DFT results

compound, system, method, remark, result
SiCl3I* → SiCl3* + I* on the Si-terminated tetragonal WSi2(112) surface, -, r2SCAN+rVV10//rev-vdW-DF2, not checked against measurements, reaction energy (each species adsorbed separately) -1.80 eV
H–Si(100)(2×1) with one Si–H bond per dimer atom, "band of the wag of CH2 bonded to C and N (mixed with the umbrella of CH3 bonded to C; 3 modes per cell) at the reacting site after the step Si-H* + Hf(NEtMe)4 → Si-Hf(NEtMe)3* + HNEtMe, cell area 1.2 nm²", rev-vdW-DF2, the product may have lower forms, harmonic wavenumber (intensity-weighted mean) 1327 cm-1